First-principles data

HSE06 gives the Ni$_{Si}$ defect in beta-SiC (3C polytype, charge 0, spin 1, about Cs symmetry, nucleus: C with 4 Si at 1.88 to 1.89 Å, 4.76 Å from the atom with the most spin, mean of 4 alike) a principal ¹³C hyperfine value (smallest in size) of 4.16 MHz, a principal ¹³C hyperfine value (middle in size) of 4.18 MHz, a principal ¹³C hyperfine value (largest in size) of 7.84 MHz and a core-polarization part of the isotropic ¹³C hyperfine coupling of -1.12 MHz. HSE06 gives the V$_{C}$–Al$_{C}$ center in C (space group Fd$\bar{3}$m) (charge 0, spin 1/2, about Cs symmetry, nucleus: C with 4 C at 1.54 to 1.56 Å, 2.46 Å from the atom with the most spin) a principal ¹³C hyperfine value (smallest in size) of 9.71 MHz, a principal ¹³C hyperfine value (middle in size) of 9.97 MHz, a principal ¹³C hyperfine value (largest in size) of 18.6 MHz and a core-polarization part of the isotropic ¹³C hyperfine coupling of -2.91 MHz. HSE06 predicts that C on O's site next to Sn on Hf's site in monoclinic HfO2 (space group P21/c) (charge +1, spin 1/2, on the O site with 3 Hf at a mean 2.08 Å, about C1 symmetry, nucleus: C with 1 O at 1.41 Å, 1 Sn at 2.14 Å and 2 Hf at 2.31 to 2.33 Å, part of the defect and with the most spin) (remark: this charge is never the stable one) has a principal ¹³C hyperfine value (smallest in size) of 28.1 MHz, a principal ¹³C hyperfine value (middle in size) of 36.5 MHz, a principal ¹³C hyperfine value (largest in size) of 224 MHz and a core-polarization part of the isotropic ¹³C hyperfine coupling of -73.2 MHz.